Simulation summary

## CH₂C(O)CHCO* on Ru(101̄1)
rev-vdW-DF2 results
nearest surface Ru distance from adsorbate C: 2.05 Å
nearest surface Ru distance from adsorbate O: 2.06 Å
d_C–H of the adsorbed species: 1.09 Å
max. C-C bond length (adsorbate): 1.45 Å
longest intra-adsorbate C-O bond length: 1.37 Å